Simulation summary

Compound; Space group; Case; Functional; Calculated VBM–CBM gap [eV]; experiment
Ca3Sc3Si2TaO14; P321, no. 150; -; GGA-PBEsol; 4.40; -
Sn4GeS4Se6; P3m1, no. 156; uniaxial [0001] strain of +3.6%, laterally clamped; HSE06+D3; 0.57; -
AgW3; Fm-3m, no. 225; -; AM05; 0.00; -
Cu4Cd2Ge2SeSTe6; Cm, no. 8; under biaxial strain of +3% in the (001) plane, other dimensions fixed; vdW-DF-cx; 0.00; -
ZrB12; Fm-3m, no. 225; biaxial ε∥ = -1.2%, (111) plane; OFR2; 0.00; unstrained ZrB12 (Fm-3m): band gap = 0 eV (a metal, no gap)
HfCu2; I4/mmm, no. 139; same cell size and shape as HfAu2; r²SCAN; 0.00; -
In6AlAs7; R3m; on the lattice of In6AlSb7; mBEEF; 0.00; -
MnPd2Al4; R-3m; no spin; LDA; 0.00; -
Sb5AlN3As3; P3m1, no. 156; -; HSE; 0.00; -
TaCo; Cmcm, no. 63; -; LDA; 0.00; -
SnSeHBr; R3m, no. 160; -; vdW-DF2; 0.00; -
La2Pd4GaAl3; P-4m2, no. 115; uniaxial [001] strain of -3.6%, laterally clamped; MS-PBEl; 0.00; -
TaPt; Pm-3m, no. 221; -; HSE12; 0.00; TaPt (phase not stated): band gap = 0 eV (a metal, no gap)
Fr2TeCl6; Fm-3m, no. 225; biaxial ε∥ = +0.8%, (110) plane; HSE; 3.62; -
YInAl2N4; C2/m; -; DD-r2SCANH; 3.25; -
PbZn4Te5; R-3m, no. 166; -; TASK; 0.00; -
LiH3NI; P21, no. 4; -; LDA; 3.84; -
CsAlAsH; P3m1, no. 156; biaxial ε∥ = +0.8%, (0001) plane; evGW@r2SCAN; 3.44; -
La2CCl2; P-3m1, no. 164; -; mBEEF; 0.91; -
ScCoGa5; P4/mmm, no. 123; -; HISS; 0.00; -
MoW2Se3Te3; P3m1, no. 156; under 2 GPa pressure; rev-vdW-DF2; 0.00; -
ZnGa2S2TeSe; P1, no. 1; uniaxial strain ε = -0.8% along [001]; PBEsol+D3(BJ); 1.44; -
Ag8Ni; I4/mmm, no. 139; biaxial ε∥ = +1.5%, (001) plane; HSE; 0.00; -
Na2Bi2O2SSe; P4mm; -; evGW0@r2SCAN; 2.02; -